According to HSE, Pb4SnSe2Te3 [R3m] (at 4 GPa) has a theoretical E$_{gap}$ of 0.45 eV. According to optPBE-vdW, ordered TiW$_{0.5}$Mo$_{0.5}$Co$_4$ [No. 156] (sheared by +5.4% between the [0001] and [1$\bar{1}$00] axes) has a theoretical E$_{gap}$ of 0.00 eV. At the r²SCAN level, ordered Mg$_{0.5}$Cd$_{0.5}$GeAs$_2$ [No. 5] (I$\bar{4}$-ordered) shows a theoretical E$_{gap}$ of 0.73 eV. According to HSE03, BaMg2Au2 [I4/mmm] has a theoretical E$_{gap}$ of 0.00 eV. According to TM, Ti2VSSe5 [P3m1] (on the lattice of Hf2VSSe5) has a theoretical E$_{gap}$ of 0.00 eV. At the CAM-B3LYP level, Sr4SSe3 [P4/mmm] shows a theoretical E$_{gap}$ of 6.00 eV. At the r²SCAN level, a 2D sheet of yttrium(III) iodide (YI$_3$) (in the NpI$_3$ lattice) shows a theoretical E$_{gap}$ of 2.42 eV. According to HSE, Y$_2$NiZn [No. 123] has a theoretical E$_{gap}$ of 0.00 eV. According to GW (G0W0 from r²SCAN), C$_6$H$_4$INO [No. 4] has a theoretical E$_{gap}$ of 2.12 eV. At the DFT-LDA level, CoPtCuAl$_5$ [No. 99] shows a theoretical E$_{gap}$ of 0.00 eV. At the HSE level, Rb$_2$TeCl$_4$Br$_2$ [No. 139] (+1.6% [110] uniaxial strain) shows a theoretical E$_{gap}$ of 2.99 eV. At the SG4 level, PdPt2Sb2 [R-3m] (+2% uniaxial strain along [11-20], other dimensions held) shows a theoretical E$_{gap}$ of 0.00 eV. At the GGA-PBEsol level, V$_4$NbCN$_4$ [No. 160] shows a theoretical E$_{gap}$ of 0.00 eV. According to HSE, Mg$_5$ZnSe$_3$Te$_3$ [No. 156] (+1.5% biaxial strain parallel to (11$\bar{2}$0), zero out-of-plane strain) has a theoretical E$_{gap}$ of 2.37 eV. At the rVV10 level, C$_8$H$_8$I$_4$ [No. 14] (+3% uniaxial deformation along [010], cell otherwise fixed) shows a theoretical E$_{gap}$ of 2.21 eV. At the CAM-B3LYP level, K$_2$NaUCl$_6$ [No. 225] shows a theoretical E$_{gap}$ of 5.09 eV. According to r²SCAN+D4, C$_4$H$_{20}$B$_4$Cl$_2$N$_2$O$_6$ [No. 2] (at 2 gigapascals) has a theoretical E$_{gap}$ of 4.22 eV. At the HSE03 level, Pd5AuC2 [C2] (on the lattice of NiPd5C2) shows a theoretical E$_{gap}$ of 0.00 eV. According to HSE, ScInGa$_2$S$_6$ [No. 44] has a theoretical E$_{gap}$ of 1.10 eV. According to HSE06@PBE, GaAlN2 [Cm] (-0.8% biaxial strain in the (001) plane) has a theoretical E$_{gap}$ of 4.35 eV. At the DFT-LDA level, Rh$_2$MnIn [No. 123] shows a theoretical E$_{gap}$ of 0.00 eV. According to r²SCAN, Nb$_3$CoNi$_2$Si$_3$ [No. 156] (+1% biaxial strain parallel to (0001), zero out-of-plane strain) has a theoretical E$_{gap}$ of 0.00 eV. At the r²SCAN0 level, Al2B6N5P3 [P3m1] shows a theoretical E$_{gap}$ of 1.83 eV. According to HSE, ordered HgBeSe$_{0.5}$Te$_{1.5}$ [No. 156] ((10$\bar{1}$0) in-plane biaxial strain of +0.8%) has a theoretical E$_{gap}$ of 0.36 eV. According to HSE06+D3(BJ), TaNbO [No. 99] has a theoretical E$_{gap}$ of 0.00 eV. According to HSE, Si$_7$GeSn$_6$ [No. 44] (at 2 gigapascals) has a theoretical E$_{gap}$ of 0.28 eV. According to TASK, ordered Hf$_{0.25}$Zr$_{0.75}$Se$_3$ [No. 8] (+3% [010] uniaxial strain) has a theoretical E$_{gap}$ of 1.17 eV. Experiment gives unstrained VO2 (monoclinic) a band gap of 0.7 eV (semiconducting phase below 68 C). At the GGA-PBEsol level, rutile vanadium dioxide [No. 136] (sheared by +1.5% between the [110] and [001] axes) shows a theoretical E$_{gap}$ of 0.00 eV. At the HSEsol level, 2H-copper(I) aluminate ((10$\bar{1}$0) in-plane biaxial strain of +1%) shows a theoretical E$_{gap}$ of 3.33 eV. According to HSE, VPd$_6$In [No. 123] (at 10 gigapascals) has a theoretical E$_{gap}$ of 0.00 eV. At the MGGAC level, Ga$_2$AlB$_2$N$_5$ [No. 160] shows a theoretical E$_{gap}$ of 3.26 eV. According to DFT-LDA, ordered Ge$_{0.125}$Si$_{0.875}$ [No. 166] ((0001) in-plane biaxial strain of +1.6%) has a theoretical E$_{gap}$ of 0.00 eV.